First-principles data

Compound	System	Functional	Maximum slab-atom displacement d$_{max}$ as the SiF clears the surface [Å]
Si(100)-(2×1), with one H on each dimer atom, then modified (H replaced by F: 5.1 per nm²)	recoil ejection of SiF from the surface, kick along the outward normal to the group SiF as a whole, which has 3 Si-Si bonds to the surface and whose Si lies 1.52 Å below the highest atom, 1.18 nm² cell at 0 K, one trajectory after a recoil of 8.61 eV	r²SCAN molecular dynamics	1.14